an extra Mo atom in amorphous GeSe, charge 0, mean over cells' lowest sites
functional: DD-PBE0 on r2SCAN geometries
remark: not checked against measurements; a learned potential made the glass
solution energy relative to an isolated Mo atom: -5.40 eV

clean Mo(110) surface, band of the rock of CH3 bonded to three Mo (mixed with the torsion of CH3 bonded to three Mo; the lower in wavenumber of 2 such; one mode per cell) at the reacting site after the step AlMe2(OiPr) → AlMe(OiPr)* + Me*, 1.1 nm² cell
functional: r2SCAN+rVV10
remark: such values missed their lab check in r2SCAN+rVV10; the product may have lower forms
ν̃_harm: 463 cm-1
harmonic frequency of the deuterated isotopologue (D replacing H): 332 cm-1

SiH3CH3 adsorbate on the silicon-terminated (110) face of Mo3Si already covered by 8.9 additional silicon atoms per square nanometer, 1.35 nm² cell
functional: rev-vdW-DF2
remark: this method missed its lab check on clean surfaces
adsorption energy, with more negative values meaning stronger binding: -0.38 eV

amorphous indium gallium zinc oxide with an atomic ratio of In:Ga:Zn = 3:2:1, O atom (bonded to 3 In and 1 Zn; 2.89 Å from the defect) at interstitial H (charge -1; as H on metal; nearest metals In at 1.8 Å, Ga at 2.4 Å, Ga at 2.9 Å, In at 2.9 Å and Zn at 3.0 Å)
functional: r²SCAN
remark: such values missed their lab check; a learned potential made the glass; usually not the lowest form at this charge
¹⁷O quadrupole coupling constant (C_Q): 4.32 MHz
electric-field-gradient (EFG) asymmetry η: 0.15

hydroxylated wurtzite ZnO(0001), with 5.6 bridging OH per nm², ordered monolayer of the silanetriol C12H28O3Si (O-H* + R-Si(OH)3 → O-Si(OH)2R* + H2O, R = dodecyl), 3.7 molecules per nm², 2 per cell
functional: r2SCAN+rVV10 on rev-vdW-DF2 geometries
remark: not checked against measurements; the polar slab has an unscreened field; the silanes aren't cross-linked; protons moved, so the layer isn't quite the equation's product; includes a rearrangement of the surface
average reaction energy per adsorbate (uncoated surface and gas as reference, negative = favourable): -2.53 eV

Na/Ti(0001) (single adatom)
functional: r2SCAN+rVV10
remark: this method missed its lab check on metal adatoms
E_ads (vs. isolated atom, negative = bound): -1.820 eV

H-terminated 4H-SiC(000-1) (one H per top C) with 6.1 H per nm² replaced by Br, removal of one surface atom as SiBr4(g), 0.98 nm² cell
functional: rev-vdW-DF2//r2SCAN+rVV10
remark: not checked against measurements; an upper bound; on the hexagonally stacked one of this polytype's two terraces
energy of removal at the most favourable site found, using surface ligands where any are needed: 3.94 eV

the reactant complex of the gas-phase ligand exchange ScH2Br + AlH3 → ScH3 + AlH2Br, singlet
functional: ωB97X-D3(BJ)
Sc-Br bond length (bond that breaks during the reaction): 2.42 Å
Mayer bond order of the Sc–Br bond broken in the reaction: 1.07
Al-H bond length (bond that breaks during the reaction): 1.72 Å
Mayer bond order of the Al–H bond broken in the reaction: 0.50
r_Sc–H (bond formed during the reaction): 1.97 Å
Mayer bond order of the Sc–H bond formed in the reaction: 0.46

amorphous In-Zn oxide (In:Zn = 1:3), O atom (bonded to 2 In and 2 Zn; 3.83 Å from the defect) at interstitial H (charge +1; as a hydroxyl; nearest metals Zn at 2.3 Å, Zn at 2.4 Å, In at 2.6 Å, In at 2.8 Å and In at 2.9 Å)
functional: r²SCAN
remark: not checked against measurements; a learned potential made the glass; without the cell's charged background, about 0.2 eV higher per unit of positive charge; with the core hole its sign may differ
O 1s binding energy shift in the initial-state approximation, relative to the O mean in the pristine film: 0.33 eV
ΔEB(O 1s, initial state) with respect to the same site in the defect-free cell: 0.17 eV

amorphous oxide of In and Zn in the atomic ratio 1:2, O atom (bonded to 4 Zn; to 5 Zn without the defect; 3.21 Å from the defect) at interstitial H (charge -1; as a hydroxyl; nearest metals Zn at 2.2 Å, Zn at 2.2 Å, Zn at 2.6 Å, In at 2.7 Å and In at 2.9 Å)
functional: r²SCAN
remark: not checked against measurements; a learned potential made the glass; it may ionize in a larger cell; metals trap two of the electrons, and in HSE06 such forms are almost never as stable as charge +1; without the cell's charged background, about 0.2 eV higher per unit of positive charge; with the core hole its sign may differ
O 1s binding energy shift in the initial-state approximation, relative to the O mean in the pristine film: -0.43 eV
ΔEB(O 1s, initial state) with respect to the same site in the defect-free cell: -0.42 eV

As vacancy near the Al2O3/GaAs(001) interface with As termination, 6.5 Å into the GaAs from interface 1, the upper As-terminated (001) face of GaAs against Al2O3, at a site bonded to 4 Ga
functional: HISS
remark: one site in one model; the same calculation in HSE06 missed its lab check
E(+3/+1) − EV, with EV of GaAs: 0.06 eV

wurtzite aluminum nitride in P6_3mc, hexagonal, zinc atom occupying an aluminum lattice site adjacent to an oxygen atom occupying a nitrogen lattice site, charge +1, spin 1/2, about Cs symmetry, nucleus: O with 3 Al at 1.88 to 1.91 Å and 1 Zn at 2.15 Å, part of the defect, 3.34 Å from the atom with the most spin
functional: r2SCAN on HSE06 geometries
nuclear quadrupole coupling constant of ¹⁷O: 0.77 MHz
net spin within the atom's Voronoi cell: 0.001 electrons

bare W(110), ordered monolayer of the thiol C6HF5S (R-SH → RS* + ½ H2, R = pentafluorophenyl), 4.04 molecules per nm², 2 per cell
functional: rev-vdW-DF2
remark: this kind of calculation missed its lab check; such changes were mostly too negative
coating-induced work function change: -0.05 eV

m-hafnium dioxide, copper interstitial adjacent to a sulfur atom occupying an oxygen lattice site, charge +2, spin 1/2, on the O site with 3 Hf at a mean 2.08 Å, about C1 symmetry, nucleus: O with 1 Cu at 1.91 Å and 3 Hf at 2.16 to 2.20 Å, 1.91 Å from the atom with the most spin
functional: PBEsol on HSE06 geometries
isotropic hyperfine interaction with the oxygen-17 nucleus: -40.6 MHz
electron–nuclear dipolar coupling constant T for ¹⁷O (A∥ = A_iso + 2T): -20.7 MHz
nuclear quadrupole coupling constant of ¹⁷O: -3.67 MHz
net spin within the atom's Voronoi cell: 0.125 electrons

structurally amorphous Rh65Ta35, melt-quenched
functional: PBEsol
remark: a learned potential made the glass
D(EF): 0.68 states/(eV atom)

amorphous In-Ga-Zn oxide (In:Ga:Zn = 3:1:1), In atom (bonded to 5 O; 3.43 Å from the defect) at interstitial H (charge -1; as H on metal; nearest metals Zn at 1.6 Å, In at 1.9 Å, In at 3.0 Å, In at 3.4 Å and In at 3.5 Å)
functional: LAK on r2SCAN geometries
remark: such values missed their lab check, which had only other elements; a learned potential made the glass; usually not the lowest form at this charge
¹¹⁵In quadrupolar coupling constant C_Q: -257 MHz

2H-MoS2 in P63/mmc, Cl on S's site next to Ta on Mo's site, 2H polytype, at the measured lattice, charge 0, atom: Cl with 2 Mo at 2.47 Å, 1 Ta at 2.50 Å and 5 S at 3.17 to 3.19 Å, part of the defect
functional: r²SCAN
ground-state q_Bader(Cl): -0.54 e

alpha-aluminium oxide, gallium atom occupying an aluminum lattice site adjacent to a fluorine atom occupying an oxygen lattice site, charge 0, spin 1/2, about C1 symmetry, nucleus: O with 3 Al at 1.82 to 1.92 Å and 1 Ga at 1.94 Å, 1.94 Å from the atom with the most spin
functional: HSE06
remark: this charge is never the stable one
smallest-magnitude principal value of the ¹⁷O hyperfine tensor: -104 MHz
¹⁷O principal hyperfine coupling constant (middle by magnitude): -105 MHz
largest-magnitude principal value of the ¹⁷O hyperfine tensor: -148 MHz
core-polarisation term of the isotropic ¹⁷O HFCC: 10.1 MHz

*Ti(CH3)Cl3 decomposition to *TiCl3 + *CH3 over the Al-terminated (110) facet of Al3Ti already covered by 10.7 C adatoms per nm², 1.4 nm² cell
functional: harmonic transition-state theory on RPBE//rev-vdW-DF2
remark: the surface itself rearranges; the layer rearranges into a lower form than its reference; an adsorbed state may be short-lived; it may split as it lands; the layer has a lower arrangement that the search missed; counts from the reactant's rearranged layer; the top may be too high, as its layer is in a higher form than the reactant's; may include a further rebuilding of the surface
log10 kf(200 °C) in s⁻¹: 6.8
log10 kf(300 °C) in s⁻¹: 8.0
log10 kf(400 °C) in s⁻¹: 8.9

niobium mononitride in P-6m2, hexagonal, Ge dissolved, rich limits set by the pure elements or spontaneous vacancies, ignoring other compounds
functional: RPBE on r2SCAN geometries
remark: not checked against measurements
activation energy for interstitial diffusion at equilibrium under Nb-rich conditions, referenced to the most stable site: 7.70 eV
activation energy for interstitial diffusion at equilibrium under N-rich conditions, referenced to the most stable site: 9.15 eV

hydrogen interstitial near the heterointerface of an amorphous Y2O3 film on amorphous SiO2, 1.3 Å into the amorphous SiO2 from interface 1, bonded to 1 O at charge +1, bonded to 1 Si at charge -1, Fermi level at the VBM of amorphous Y2O3, against H2 molecules
functional: HISS
remark: one site in one model; includes a wider rearrangement of the stack; not converged with the cell's size; not checked against measurements
defect formation energy in charge state -1: 3.80 eV

CHOH adsorbed on Ru(10-15) precovered with 1.8 acac per nm², 1.69 nm² cell, acac: acetylacetonate
functional: optB88-vdW//rev-vdW-DF2
remark: the same calculation in rev-vdW-DF2 missed its lab check on clean surfaces; the clean surface's cell may differ in width
change in adsorbate binding energy from the clean surface (positive = weakened, negative = strengthened): -0.02 eV

the reaction CH3CHCH2* → CH3CHCH* + H* on Al-terminated NiAl(100)
functional: rev-vdW-DF2
remark: this method missed its lab check
Ea from the adsorbed reactant: 1.22 eV
energy of the activated complex relative to the reactant in the gas phase: -0.48 eV

amorphous oxide of In and Zn in the atomic ratio 1:1, O atom (bonded to 2 In and 1 Zn; 2.70 Å from the defect) at an O vacancy holding two H (charge 0; as two H on metals; the missing O was bonded to 2 In and 2 Zn; nearest metals Zn at 2.0 Å, In at 2.1 Å, Zn at 2.5 Å, In at 2.7 Å and In at 3.4 Å)
functional: HSE06 on r2SCAN geometries
remark: such values missed their lab check; a learned potential made the glass; the structure isn't a minimum in HSE06
¹⁷O quadrupole coupling constant (C_Q): 4.12 MHz

ZrSSe/SnSe2 van der Waals bilayer in AbC BcA stacking, upper ZrSSe layer with Se facing SnSe2, S facing vacuum and Zr in between, sites lettered from the bottom, anions in capitals, strained to a common lattice
functional: LDA
remark: not checked against measurements
ΔE relative to AbC AbC stacking: 28.38 meV per unit cell
interlayer spacing d (between the facing atomic planes): 2.931 Å
electrostatic potential offset between vacuum plateaus (top minus bottom): 157.7 mV
ω_shear (rigid layers): 13.2 cm-1
ω_LBM (rigid layers): 33.2 cm-1

a single Au adatom on Rh(111) under 1.5% of biaxial compression
functional: transition-state theory on RPBE with PBEsol's prefactor
remark: not checked against measurements
single-path hopping rate in the most favourable direction at 25 °C: 2.1e+10 s⁻¹
single-path hopping rate in the most favourable direction at 100 °C: 4.7e+10 s⁻¹

amorphous HfO2/monolayer WSe2 stack, Se vacancy with added 2 F (charge -2; 1.2 Å into the monolayer WSe2 from the interface; nearest its centre are F at 1.1 Å, F at 1.4 Å and W at 2.7 Å) in a stack
functional: PBEsol on HSE06+D3(BJ) geometries
remark: atoms' shifts narrowly missed their lab check; one small model of the interface
defect-induced initial-state ΔEB(Hf 4f) for one atom at a distance of 5.3 Å from the defect center: -0.33 eV

beta-Ga2O3 in C2/m, N on O's site next to Zn on Ga's site, charge +2, spin 1, on the Ga site with 4 O at a mean 1.84 Å and the O site with 3 Ga at a mean 1.91 Å, about C1 symmetry, nucleus: Ga with 5 O at 1.89 to 2.05 Å, 3.05 Å from the atom with the most spin
functional: DD-PBE0 on HSE06 geometries
remark: the ground state is unsure; the isotropic part lacks core polarization
Fermi contact term for ⁶⁹Ga: 7.37 MHz
dipolar hyperfine coupling T(⁶⁹Ga) (A∥ = A_iso + 2T): 1.80 MHz

amorphous indium gallium zinc oxide with an atomic ratio of In:Ga:Zn = 1:3:2, O atom (bonded to 1 In and 2 Ga; 2.89 Å from the defect) at an O vacancy with one H 3.8 Å away (charge -1; as H on metal; the missing O was bonded to 3 Ga; the metals nearest to the vacant site are Ga at 1.4 Å, In at 2.1 Å, Zn at 2.4 Å, Ga at 3.3 Å and Ga at 3.4 Å)
functional: r²SCAN
remark: not checked against measurements; a learned potential made the glass; metals trap two of the electrons, and in HSE06 such forms are almost never as stable as charge +1; without the cell's charged background, about 0.2 eV higher per unit of positive charge; with the core hole its sign may differ
O 1s binding energy shift in the initial-state approximation, relative to the O mean in the pristine film: -0.05 eV
ΔEB(O 1s, initial state) with respect to the same site in the defect-free cell: -0.29 eV

adsorbate-free Si0.5Ge0.5(100) with p(2×2) dimer buckling, one impact of a neutral 35 eV Ar atom, incident along the normal, aimed at a point 0.1 Å from the highest atom, which is Ge, on a line that passes 0.09 Å from Ge at the top and 1.84 Å from Ge 1.7 Å below the top, slab at 0 K, depths below the host's highest atom, negative above it
functional: r2SCAN molecular dynamics
remark: one trajectory, not a mean
instantaneous projectile kinetic energy (t = 1 fs): 35.00 eV
instantaneous projectile kinetic energy (t = 6 fs): 34.87 eV
instantaneous projectile kinetic energy (t = 11 fs): 34.10 eV
instantaneous projectile kinetic energy (t = 16.2 fs): 30.49 eV
instantaneous projectile kinetic energy (t = 23.4 fs): 3.76 eV
instantaneous projectile kinetic energy (t = 43.8 fs): 2.78 eV

regular Al-O bond near the interface of Al2O3-covered InAs(001) (In-terminated), 2.4 Å into the amorphous Al2O3 from interface 1, the upper cation-terminated (001) face of InAs against Al2O3, total charge 0, reaction: among the atoms of Al-O + H2, a step that breaks O-Al, O-Al, Al-O, Al-O, Al-O, Al-O and H-H and forms In-H, Al-O, Al-O, O-Al and O-H
functional: r²SCAN
remark: one path at one site in one model; a more direct path may be much lower; HSE06 and r2SCAN have different tops; only H's modes are counted, with one too many at the saddle; not checked against measurements
vibrational zero-point term in the forward activation barrier for ¹H: 0.007 eV
zero-point energy of the transition state minus that of the reactant state, with deuterium: 0.005 eV
ZPVE correction to the reverse reaction barrier with H: -0.083 eV
ΔE_ZPE,rev (D): -0.059 eV
ΔZPE of reaction for H: 0.090 eV
ZPE(final state) − ZPE(initial state), D isotope: 0.064 eV

amorphous indium gallium zinc oxide with an atomic ratio of In:Ga:Zn = 1:4:1, Ga atom (with a share of the trapped electrons; neighbours O at 1.90, 1.91 and 1.93 Å; nearest metal In at 2.68 Å; 3.85 Å from the defect) at interstitial H (charge -1; as a hydroxyl; nearest metals Ga at 2.5 Å, In at 2.7 Å, In at 2.8 Å, In at 3.2 Å and Ga at 3.2 Å)
functional: r2SCAN ΔSCF
remark: not checked against measurements; a learned potential made the glass; metals trap two of the electrons, and in HSE06 such forms are almost never as stable as charge +1; without the cell's charged background, about 0.2 eV higher per unit of positive charge
Ga 2p chemical shift in binding energy, referenced to the average of all Ga sites in the defect-free film: -1.12 eV